MoI<sub>2</sub> (Cmce, no. 64) by r2SCAN0 → net magnetization 0.00 μB per atom